Simulation summary

Compound	Symmetry	Case	Functional	Remark	Result
HfZrBiSb	-	(11-20) slab, about 10 Å thick, with lead in place of the outermost bismuth	r2SCAN meta-GGA	-	N(E) within ~0.2 eV of E_F 0.630 states/eV per atom
La2Co2Ge2N	C2/m, #12	-	DFT (PBEsol)	-	N(E) within ~0.2 eV of E_F 0.836 states/eV per atom; Hill-averaged shear modulus G_H 49.46 GPa; E_VRH 128.0 GPa; Poisson's ratio ν_H in the Hill approximation 0.294; v_L (polycrystal) 4.725 km s⁻¹; transverse acoustic velocity v_T in polycrystalline form 2.553 km s⁻¹
TiNi2Si3(101) slab	I4/mmm, #139	3.7 Å thin film	r2SCAN+rVV10	-	N(E) within ~0.2 eV of E_F 0.504 states/eV per atom
YScAgCu	-	(110) slab, about 10 Å thick, with lutetium in place of the outermost yttrium	HSE12	-	N(E) within ~0.2 eV of E_F 0.593 states/eV per atom
Y4InSe3	I4/mmm, #139	-	DFT (PBEsol)	-	N(E) within ~0.2 eV of E_F 0.294 states/eV per atom; Hill-averaged shear modulus G_H 41.44 GPa; E_VRH 104.8 GPa; elastic stiffness c11 183.6 GPa; elastic stiffness c12 20.93 GPa; elastic stiffness c13 18.27 GPa
InAlBSb3	Imm2, #44	-	v2-sregTM	-	N(E) within ~0.2 eV of E_F 0.046 states/eV per atom
CaIrO4(010) slab	P21/c, #14	7.7 Å thin film	DFT (PBEsol)	-	N(E) within ~0.2 eV of E_F 0.518 states/eV per atom; spin polarization around the Fermi energy 7.31 %; maximum spin magnetic moment on a single atom 0.436 μB
Au2Sn3	R-3c	(10-11) surface, 8.8 Å film	DFT (PBEsol)	-	N(E) within ~0.2 eV of E_F 0.393 states/eV per atom
L12 CrPt3(311) slab	-	4.7 Å thin film	vdW-DF-cx	-	N(E) within ~0.2 eV of E_F 1.167 states/eV per atom; spin polarization around the Fermi energy 46.74 %; maximum spin magnetic moment on a single atom 2.809 μB
Au3Ag2Zn2(001) slab	C2/m, #12	6.3 Å thin film	HISS	doubtful	N(E) within ~0.2 eV of E_F 0.339 states/eV per atom
AuAg4In	-	(100) slab, around 13 Å in thickness, indices relative to the ordered structure's axes, outermost Ag exchanged for Cu	r2SCAN meta-GGA	-	N(E) within ~0.2 eV of E_F 0.291 states/eV per atom
Ta5Ni8(10-11) slab	R-3m, #166	4.1 Å thin film	HSE06 hybrid DFT	-	N(E) within ~0.2 eV of E_F 0.852 states/eV per atom
TiCoAl(001) slab	Cmcm, #63	8.0 Å thin film	mBEEF	-	N(E) within ~0.2 eV of E_F 0.785 states/eV per atom
TiSnTaS6	Cm, #8	-	r2SCAN+rVV10+SOC	-	N(E) within ~0.2 eV of E_F 0.290 states/eV per atom
MgHfZn(100) slab	P4/nmm, #129	4.8 Å thin film	BEEF-vdW	-	N(E) within ~0.2 eV of E_F 0.390 states/eV per atom
TiPd3(100) slab	I4/mmm, #139	9.7 Å thin film	DFT (PBEsol)	-	N(E) within ~0.2 eV of E_F 0.636 states/eV per atom
SrPtAs	-	(11-20) slab, around 11 Å in thickness, indices relative to the ordered structure's axes, outermost Sr exchanged for Ca	HSE06 hybrid DFT	-	N(E) within ~0.2 eV of E_F 0.307 states/eV per atom
YbAuIn	P-62m	(10-10) surface, 20.2 Å film	EV93	doubtful	N(E) within ~0.2 eV of E_F 0.466 states/eV per atom
Au4CuGa	-	(010) slab, t_film ≈ 11 Å, surface ∥ parent {001}_tet	DFT (PBEsol)	-	N(E) within ~0.2 eV of E_F 0.350 states/eV per atom
Sc4Au3In	R-3m	-	r2SCAN+SOC	-	N(E) within ~0.2 eV of E_F 0.656 states/eV per atom
NbSn2	I4/mmm	(100) surface, 3.6 Å film	AM05	-	N(E) within ~0.2 eV of E_F 1.335 states/eV per atom
CuZrP2	P4/nmm	(100) surface, 8.9 Å film	HSE06 hybrid DFT	doubtful	N(E) within ~0.2 eV of E_F 0.291 states/eV per atom
MoRh2(100) slab	Pnma, #62	9.4 Å thin film	BEEF-vdW	-	N(E) within ~0.2 eV of E_F 1.072 states/eV per atom
Hf2Zr2CN	Cmmm, #65	-	r2SCAN meta-GGA	-	N(E) within ~0.2 eV of E_F 0.479 states/eV per atom
LaRhGa(10-10) slab	P-62m, #189	6.1 Å thin film	MS-PBEl	-	N(E) within ~0.2 eV of E_F 0.640 states/eV per atom
L12 TaRh3(111) slab	-	13.3 Å thin film	HISS	-	N(E) within ~0.2 eV of E_F 0.535 states/eV per atom
Ru2ZnO6(101) slab	P42/mnm, #136	8.1 Å thin film	DFT (PBEsol)	-	N(E) within ~0.2 eV of E_F 0.560 states/eV per atom
Mg6Bi2N(111) slab	Fm-3m, #225	10.4 Å thin film	DFT (PBEsol)	-	N(E) within ~0.2 eV of E_F 0.217 states/eV per atom
Nb2FeGa3(10-10) slab	P63/mmc, #194	8.7 Å thin film	DFT (PBEsol)	-	N(E) within ~0.2 eV of E_F 0.684 states/eV per atom
Hf2Ti2Se5Te3	Pm, #6	two-dimensional crystal, 3-layer stack	optPBE-vdW	-	N(E) within ~0.2 eV of E_F 0.315 states/eV per atom
Ca6Pt5Ag(010) slab	Cmmm, #65	22.0 Å thin film	r2SCAN meta-GGA	doubtful: the k-mesh, or the interpolation on it, may be too coarse	N(E) within ~0.2 eV of E_F 0.178 states/eV per atom
Ta5Mo	Cmmm, #65	-	N12	-	N(E) within ~0.2 eV of E_F 1.098 states/eV per atom